Simulation summary

compound	system	functional	remark	G(reactant complex) − G(separated reactants) at 25 °C [kJ/mol]	G_rel of the Si–F bond-forming, H-transfer transition state TS1 (25 °C, zero at separated reactants) [kJ/mol]	Gibbs free energy of the first intermediate (adduct) relative to the separated reactants at 25 °C [kJ/mol]	ΔG(separated reactants → TS2) at 25 °C with 2 H transfers in TS2 [kJ/mol]	ΔG of the second intermediate vs. separated reactants (adduct, 25 °C) [kJ/mol]	G(TS3, Si-O breaking) − ΣG(isolated reactants) at 25 °C [kJ/mol]
Si–O bond cleavage in Si(OH)3-OSn(OH)3 (tin silicate cluster model) by HF with H3O⁺ in aqueous solution	microsolvated by 3 additional H2O, c(preassociated etchant) = 1 mol/L, associative path	ωB97M-V/C-PCM//B3LYP-D4	this method missed its lab check; includes the metal's uptake of water; the metal may hold too few waters; forms with a further bridge, which can be much lower, were left out	-84.0	-30.8	-45.5	-37.4	-69.0	-42.1